Simulation summary

Sc2Ba2O5 in Pbam, under 8 GPa pressure / hybrid DFT (HSE06) / volume: 15 Å³/atom
Cu3SrGe4O12 in Im-3, (001) biaxial strain, ε = +1% / DFT-PBEsol / volume: 10 Å³/atom
Hg3MgS4 in R3m / DFT (r2SCAN) / volume: 25 Å³/atom
CuSrSb in P63/mmc / r²SCAN+SOC / volume: 26 Å³/atom
Zn5PbS6 in P3m1 / DFT (r2SCAN) / volume: 21 Å³/atom
Bi4Cu3La3 in I-43d / PET-OMAD-S (machine-learned potential) / volume: 25 Å³/atom
Co2Fe3 in P-3m1, (0001) biaxial strain, ε = -1.5% / MEAM (force field) / volume: 13 Å³/atom
beta-Nb2C, -1% uniaxial deformation along [11-20] / DFT-PBEsol / volume: 14 Å³/atom
V3TiC3 in R3m / GAM / volume: 10 Å³/atom
AuAg2K3As2 in C2/m, (001) biaxial strain, ε = -2.4% / PET-OMat-S (machine-learned potential) / volume: 28 Å³/atom
Ni3Si in Fm-3m / DFT (LDA) / volume: 10 Å³/atom
Cu2SiS3 in Cm / DFT (r2SCAN) / volume: 18 Å³/atom
BiMg2SbO6 in R-3 / DFT (r2SCAN) / volume: 13 Å³/atom
AlW6Nb in P4/mmm / CHGNet 0.3.0 (machine-learned potential) / volume: 16 Å³/atom
PbCdO2 in Pmm2, under 8 GPa pressure / rVV10 / volume: 15 Å³/atom
InB3N3P in Amm2, under 6 GPa pressure / SevenNet-0 (machine-learned potential) / volume: 13 Å³/atom